DFT results

NaLi2BrI2 [I4/mmm], at 2 GPa; AM05 (remark: without LO-TO splitting); top zone-centre optical mode: 199 1/cm